Tl3O4 (Fd-3m)
functional: r²SCAN
volume per atom: 16.1 Å³/atom

Sr3Ca2Mg (Cmmm)
functional: r²SCAN
perceptual lightness L*: 83
redness (a*): 4
CIELAB b*: 9
C* value in CIELAB color space: 10

Pt9FeSc2 (P4/mmm)
functional: r²SCAN
mean Sc Bader volume: 9.1 Å^3
mean Fe Bader volume: 9.6 Å^3
mean Pt Bader volume: 17.4 Å^3

Fe2MnPb8F24 (P2_1/c)
functional: r²SCAN+U
separation of the two highest valence bands in the VBM spin channel: 0.00 eV
energy separation between the spin-up and spin-down valence-band maxima: 1.65 eV

HfRhAu2 (Pmmn)
functional: r²SCAN
reflection dip wavelength λ_dip: 540 nm
reflectance at the dip: 46 %

CsBe4B3O9 (Pnma)
functional: r²SCAN
elastic stiffness constant C44: 57.5 GPa
elastic stiffness constant C55: 68.8 GPa
elastic stiffness constant C66: 87.3 GPa

Sn2Ac2O7 (Fd-3m)
functional: r²SCAN
electron effective mass: 0.31 m0

UAuRbSe2S (C2/m)
functional: r²SCAN+rVV10
electron effective mass: 16.00 m0